DFT results

We ran PBEsol on PtCoGe in P3m1 and found that its N(E) within ~0.4 eV of E_F is 0.747 states/eV per atom, its spin polarization near the Fermi level is -7.77 % and its largest on-site spin moment is 0.247 μ_B.
We ran HSE06 on Ga incorporated on the Sn sublattice (site 3 of 3) in Sn3Ge2Si7 in P3m1 (1 out of 9) and found that its theoretical width of the largest electronic gap close to E_F is 0.573 eV and its theoretical energy gap between occupied and unoccupied states is 0.000 eV.
We ran HISS on a neutral Ti-on-Zr antisite in a sheet of ZrTiI4 (36-site supercell) (remark: doubtful) and found that its E_vac − E_VBM is 4.5 eV.
We ran PBEsol on Ba4Sb3As in P1 and found that its N(E) within ~0.4 eV of E_F is 0.322 states/eV per atom and its mixing enthalpy with respect to C2/m BaSb and C2/m BaAs is 15.22 meV per atom.
We ran mBEEF on the (110) surface of Ta8Nb in I4/mmm (20.9 Å film) (remark: doubtful: it includes the strain energy of another functional's geometry) and found that its γ_surf is 2.4 J m-2.
When a neutral Ti vacancy (site 1 of 3) in Ti4VO8 in C2/m (26-atom cell) is calculated with GAM, the N(E) within ~0.4 eV of E_F is 0.417 states/eV per atom, the spin polarization near the Fermi level is 55.49 % and the largest on-site spin moment is 1.694 μ_B.
We ran PET-OMat-S (machine-learned potential) on Cd substituting for Nb in WC-type NbN in P-6m2 (1 in 18) and found that its substitutional energy is 4.4 eV.
We ran MS-PBEl on Ti2MoPd in P4/mmm and found that its N(E) within ~0.4 eV of E_F is 0.729 states/eV per atom.
We ran HSE06 on the HfNb2Sb (0 0 1) surface in Cmcm (slab thickness = 5.3 Å) (remark: doubtful: it includes the strain energy of another functional's geometry) and found that its γ_surf is 2.0 J m-2.
When Cd4HgS4Te in Imm2 is calculated with Stillinger-Weber (force field) (remark: without LO-TO splitting), the ω_max(Γ) is 376 1/cm.
When a neutral Zn-on-Mg antisite in MgAg5Zn2 in I4/mcm (32-atom simulation cell, with respect to the elemental phases) is calculated with r²SCAN+SOC (remark: doubtful: it includes the strain energy of another functional's geometry), the formation energy E_f is 0.3 eV.
We ran PBEsol on Si incorporated on the As sublattice in Sr2Cr3As2O2 in C2 (1 out of 8) and found that its N(E) within ~0.4 eV of E_F is 0.496 states/eV per atom, its spin polarization near the Fermi level is 34.30 %, its total spin magnetic moment of the cell is 12.83 μ_B and its largest on-site spin moment is 2.691 μ_B.
We ran PBEsol on the KPdH (1 0 0) surface in Cmcm (slab thickness = 10.9 Å) and found that its E_vac − E_VBM is 3.0 eV.
When a neutral missing Pd atom (site 3 of 4) in CrPd9Cu2 in P4/mmm (48-site supercell) is calculated with PBEsol (remark: not the ground state), the mean outward relaxation of the nearest neighbours around the defect is -0.045 Å and the max. displacement of host atoms is 0.077 Å.
When the AuAg4Al (1 0 0) surface in Cmmm (slab thickness = 7.8 Å) is calculated with r²SCAN+SOC, the N(E) within ~0.2 eV of E_F is 0.358 states/eV per atom.
We ran HSE03 on the CdHgTe2 (11-20) surface in P3m1 (slab thickness = 11.5 Å) and found that its E_vac − E_VBM is 5.5 eV.
We ran HSE06+SOC on a neutral missing Y atom in Na2YScSe4 in P2/m (32-site supercell) (remark: doubtful: a hybrid seldom loses a moment, so this one has probably kept a false state from its start) and found that its theoretical width of the largest electronic gap close to E_F is 2.130 eV, its theoretical energy gap between occupied and unoccupied states is 0.000 eV, its total spin magnetic moment of the cell is 0.002 μ_B and its largest on-site spin moment is 0.000 μ_B.
When a neutral missing Sc atom (11-fold site) in Sc4N2Se3 in C2/m (27-site supercell) is calculated with r²SCAN+rVV10 (remark: doubtful), the total spin magnetic moment of the cell is 1.08 μ_B.
When Ta incorporated on the Mg sublattice in NiAs-type MgTe (1 out of 36) is calculated with HSE06, the theoretical width of the largest electronic gap close to E_F is 0.600 eV, the total spin magnetic moment of the cell is 3 μ_B and the largest on-site spin moment is 1.965 μ_B. In experiments on undoped MgTe (phase not stated), the band gap is 3.6 eV.
We ran r²SCAN+D3(BJ)+SOC on the Mg2YAg (1 1 0) surface in F-43m (slab thickness = 5.0 Å) and found that its work function is 3.5 eV.
When In3GaAl2As2Sb4 in P1 is calculated with HSE06, the theoretical VBM–CBM gap is 0.9 eV.
We ran vdW-DF2 on the Hg3S2Se (0 1 0) surface in Cc (slab thickness = 19.0 Å) and found that its electron affinity (EA) is 5.2 eV.
We ran LDA on Co substituting for In (next to 1 Ga and 3 S) in InGaSSe in R3m (12.5% Co) and found that its total spin magnetic moment of the cell is 2.018 μ_B and its largest on-site spin moment is 1.853 μ_B.
When Ni incorporated on the Au sublattice in AuCu2SbS4 in I-42m (1 out of 4) is calculated with PBEsol, the substitutional energy is -0.9 eV.